First-principles data

WC (P-6m2), WC-type structure, under a constant hydrostatic pressure of 4 GPa, in shear on (0001) along [1-100], other stresses relaxed, stress and strain counted from the hydrostatic state | r2SCAN meta-GGA | relative change in shear-plane spacing at 15.7% shear strain 0.8 % | relative change in shear-plane spacing at 17.5% shear strain 1.0 % | relative change in shear-plane spacing at 21% shear strain 1.2 %
IrAl3 (P6_3/mmc), Na3As-type structure, in shear on (01-10) along [2-1-10], other stresses relaxed | r2SCAN meta-GGA | relative change in shear-plane spacing at 21% shear strain -0.6 % | relative change in shear-plane spacing at 21.9% shear strain -0.6 %
BaF2 (Fm-3m), fluorite-type structure, in shear on (001) along [100], other stresses relaxed | r2SCAN meta-GGA | relative change in shear-plane spacing at 1.4% shear strain 0.0 % | relative change in shear-plane spacing at 3.5% shear strain 0.0 % | relative change in shear-plane spacing at 7% shear strain 0.1 % | relative change in shear-plane spacing at 10.5% shear strain 0.2 % | relative change in shear-plane spacing at 14% shear strain 0.4 % | relative change in shear-plane spacing at 17.5% shear strain 0.7 %